DFT results

The point defect Er_Ga in GaInO4Zn (R3m) (ordered model, neutral, 1e20 defects/cm³) was studied in r²SCAN + T-matrix and Boltzmann transport (remark: this method missed its lab check; the real, disordered material conducts heat much less well), where its avg. phonon-defect scattering rate (ΔM only, f = 1.5 THz) equals 1.4 ns⁻¹.
Vanadium on the Zn site in B4 OZn (charge +1, 2 unpaired electrons, no free-carrier scattering, 1e20 defects/cm³) was studied in r²SCAN + T-matrix and Boltzmann transport (remark: this method missed its lab check on dopants that give free carriers; leaves out scattering by the defect's spin or reorientation), where its avg. phonon-defect scattering rate (ΔM only, f = 1.5 THz) equals 0.045 ns⁻¹, its avg. phonon-defect scattering rate (ΔM only, f = 2 THz) equals 0.16 ns⁻¹, its avg. phonon-defect scattering rate (ΔM only, f = 3 THz) equals 2.1 ns⁻¹ and its avg. phonon-defect scattering rate (ΔM only, f = 4 THz) equals 4.2 ns⁻¹.
Within PBEsol (partly with r²SCAN force constants) + T-matrix and Boltzmann transport, the point defect Mo_C in C (Fd-3m) (charge +2, Mo relaxed off the site, no free-carrier scattering, 1e20 defects/cm³) (remark: the same calculation in r2SCAN missed its lab check on dopants that give free carriers; from a small supercell, whose images affect the defect strongly) is found to have an avg. phonon-defect scattering rate (ΔM only, f = 4 THz) of 3.6 ns⁻¹, an avg. phonon-defect scattering rate (ΔM only, f = 6 THz) of 45 ns⁻¹, an avg. phonon-defect scattering rate (ΔM only, f = 8 THz) of 660 ns⁻¹, an avg. phonon-defect scattering rate (ΔM only, f = 12 THz) of 130 ns⁻¹, an avg. phonon-defect scattering rate (ΔM only, f = 16 THz) of 63 ns⁻¹ and an avg. phonon-defect scattering rate (ΔM only, f = 24 THz) of 79 ns⁻¹.
Within PBEsol (partly with r²SCAN force constants) + T-matrix and Boltzmann transport, vanadium on the Ga site in β-Ga2O3 (octahedral Ga site, charge +2, no free-carrier scattering, 1e20 defects/cm³) (remark: the same calculation in r2SCAN missed its lab check on dopants that give free carriers; the change in the bonds probably reaches beyond the atoms calculated; the longest shear waves are probably too slow) is found to have an avg. phonon-defect scattering rate (ΔM only, f = 1 THz) of 0.0066 ns⁻¹.
The point defect Mo_Si in 4H-CSi (P63mc) (4H polytype, quasi-cubic (k) Si site, charge +1, 1 unpaired electron, no free-carrier scattering, 1e20 defects/cm³) was studied in HSE06 (partly with r²SCAN force constants) + T-matrix and Boltzmann transport (remark: the same calculation in r2SCAN missed its lab check on dopants that give free carriers; leaves out scattering by the defect's spin or reorientation; rough, as its electronic state depends on the k-points; the force constants are rough), where its avg. phonon-defect scattering rate (ΔM only, f = 2 THz) equals 0.50 ns⁻¹, its avg. phonon-defect scattering rate (ΔM only, f = 3 THz) equals 3.5 ns⁻¹, its avg. phonon-defect scattering rate (ΔM only, f = 4 THz) equals 19 ns⁻¹, its avg. phonon-defect scattering rate (ΔM only, f = 6 THz) equals 320 ns⁻¹, its avg. phonon-defect scattering rate (ΔM only, f = 8 THz) equals 91 ns⁻¹ and its avg. phonon-defect scattering rate (ΔM only, f = 12 THz) equals 60 ns⁻¹.